crystal & symmetry & case & method & remark & result \\
\hline
Al$_{5}$Cu$_{3}$Pt$_{2}$ & P4/mmm, tetragonal & +0.75% equibiaxial strain in (001) & DFT (LDA) & doubtful & density of states within about 0.2 eV of the Fermi level 0.319 states/eV per atom \\
AlRuLa$_{2}$O$_{6}$ & R$\bar{3}$, rhombohedral & under uniaxial strain of -1% in the [0001] direction & DFT (r2SCAN) & - & density of states within about 0.2 eV of the Fermi level 0.424 states/eV per atom; spin polarisation near the Fermi level -99.89 %; largest spin moment on one atom 0.739 μB \\